{"formula": "Ca2CoRh2", "sg": "Immm", "xc": "r2SCAN + SOC", "Rh orbital magnetic moment (spin quantization axis along a) [μB]": 0.053, "m_orb(Co) for M ∥ c [μB]": 0.068, "m_orb(Rh) for M ∥ c [μB]": 0.047}
{"formula": "CoNiRh2", "sg": "#123", "xc": "r2SCAN + SOC", "m_orb(Rh) for M ∥ c [μB]": 0.061, "Ni orbital magnetic moment (spin quantization axis along a) [μB]": 0.054, "Rh orbital magnetic moment (spin quantization axis along a) [μB]": 0.072}
{"formula": "MgHf3Co4", "sg": "R-3m", "xc": "r2SCAN + SOC", "m_orb(Mg) for M ∥ c [μB]": -0.003, "Mg orbital magnetic moment (spin quantization axis along a) [μB]": -0.003}
{"formula": "NbFePd4", "sg": "#47", "xc": "r2SCAN + SOC", "m_orb(Fe) for M ∥ c [μB]": 0.071, "orbital magnetic moment of iron with spins along the b axis [μB]": 0.065}